Calculated properties

Compound, Space group, Case, Functional, Result
LiAlO2, "I41/amd, #141", -, LDA, attenuation length at a wavelength of 30.4 nm from time-dependent DFT 20.4 nm; attenuation length at a wavelength of 58.4 nm from time-dependent DFT 5.0 nm; 30.4 nm reflectivity calculated with time-dependent DFT 0.87 %; 58.4 nm reflectivity calculated with time-dependent DFT 33.1 %
Pr4Sc5Rh7O24, "P21, #4", -, "r²SCAN, of the electrons alone, at long wavelengths", index of refraction (n) 2.820; optical anisotropy Δn 0.281
MgZrS2, "P4/mmm, #123", "wavelength: 633, thickness: 10", "PBEsol, from the optical spectrum", plasma frequency ωp of the free electrons 6.29 eV
AgBeAlO3, "R3m, #160", -, r2SCAN, magnetic moment 0.0 μ_B/atom
KNa2(IO3)3, P3c1, -, r2SCAN, electronic part of the relative permittivity at the r²SCAN level 3.24
Sr2La2Sb3, "Fdd2, #43", -, PBEsol, "direction-averaged CLTE (PBEsol, full QHA, T = 300 K) 14.9 ppm/°C; magnitude ratio of negative to positive mode contributions to the CTE at room temperature (PBEsol) 0.0 %"
Sr2LuIn3O8, "Pmn21, #31", -, G0W0 from r²SCAN, theoretical difference between the direct and fundamental G0W0 band gaps without excitonic effects 0.12 eV
TaAs, "I41md, #109", -, "PBEsol, at 300 K with vibrations", mean atomic volume at room temperature from the PBEsol functional with lattice vibrations 17.13 Å3/atom